Calculated properties

SrCrF6 [R-3]
functional: r2SCAN+U
300 K effective density of valence-band states NV: 1e+21 cm⁻³
separation of the two highest valence bands in the VBM spin channel: 0.00 eV
depth of the opposite-spin valence-band top below the VBM: 1.60 eV

Rb2CrU3O12 [R-3m]
functional: r2SCAN+U
300 K effective density of valence-band states NV: 1.3e+20 cm⁻³
separation of the two highest valence bands in the VBM spin channel: 0.00 eV
depth of the opposite-spin valence-band top below the VBM: 0.25 eV

Ni5O4(AsO4)2 [C2]
functional: r2SCAN+U
300 K effective density of valence-band states NV: 3.8e+20 cm⁻³
separation of the two highest valence bands in the VBM spin channel: 0.63 eV
depth of the opposite-spin valence-band top below the VBM: 0.52 eV

nickel orthotitanate (Ni2TiO4) [Fd-3m]
functional: r2SCAN+U
300 K effective density of valence-band states NV: 8e+19 cm⁻³
separation of the two highest valence bands in the VBM spin channel: 0.00 eV
depth of the opposite-spin valence-band top below the VBM: 0.77 eV

La3GdZr4O14 [R-3m]
functional: r2SCAN
300 K effective density of valence-band states NV: 1.9e+20 cm⁻³
separation of the two highest valence bands in the VBM spin channel: 0.00 eV
depth of the opposite-spin valence-band top below the VBM: 0.04 eV

BiFeO3 [C2/c]
functional: r2SCAN+U
300 K effective density of valence-band states NV: 2.9e+20 cm⁻³
separation of the two highest valence bands in the VBM spin channel: 0.00 eV
depth of the opposite-spin valence-band top below the VBM: 0.03 eV

CoCr2GeO6 [R3]
functional: r2SCAN+U
300 K effective density of valence-band states NV: 1.6e+21 cm⁻³
separation of the two highest valence bands in the VBM spin channel: 0.00 eV
depth of the opposite-spin valence-band top below the VBM: 0.48 eV

Ac2CuCoO6 [C2/m]
functional: r2SCAN+U
300 K effective density of valence-band states NV: 5.3e+19 cm⁻³
separation of the two highest valence bands in the VBM spin channel: 0.06 eV
depth of the opposite-spin valence-band top below the VBM: 0.14 eV